DFT results

When Mo₂Cr₂ZrHf [Imm2] is calculated with DFT (r2SCAN), the mean density of states in a window of roughly ±0.4 eV centred on EF is 0.655 states/eV per atom, the ω_max(Γ) of the simulation cell is 338.5 cm-1 and the formation energy referenced to the F4̄3m phases of HfZrCr₄ and HfZrMo₄ is 21.41 meV atom⁻¹.
We ran DFT (PBEsol) on Rb₆ICl₅ [P6̄2m] and found that its bulk elastic modulus is 14 GPa.
We ran SevenNet-l3i5+D3(BJ) (machine-learned potential) on Nb₂Ca₄O₉ [P6₃/m] and found that its modulus of rigidity (Hill average) is 46.47 GPa, its VRH Young's modulus is 121.2 GPa, its elastic stiffness constant C11 is 203.4 GPa, its elastic stiffness constant C12 is 105.7 GPa, its elastic stiffness constant C13 is 59.03 GPa and its elastic stiffness constant C33 is 124.4 GPa.
When FePtCaSi₂ [I4̄m2] is calculated with RPA@PBEsol (remark: doubtful: it includes the strain energy of another functional's geometry), the formation energy per atom is -0.66 eV/atom.
When Ca₂STe [R3m] is calculated with HSE06+BSE, the binding energy of the first direct exciton is 0.388 eV and the lowest bright exciton energy is 2.615 eV.
When Al₂GaFe₃ [P4/mmm] (-1.2% biaxial strain in the (001) plane) is calculated with DFT (r2SCAN) (remark: doubtful: it relaxed to a cell whose proportions differ from the given one's by over 8%), the lowest zone-centre optic mode frequency (negative when imaginary) is -106.0 cm-1.
When AlGaN₂ [R3m] (+1% uniaxial strain along [11-20], other dimensions held) is calculated with PET-OMat-S (machine-learned potential), the E_strained − E_unstrained is 1.300 meV atom⁻¹ and the uniaxial stress σ (positive in tension) is 3.619 GPa.
We ran DFT (PBEsol) on BaInP [P3m1] and found that its formation energy per atom is -0.68 eV/atom.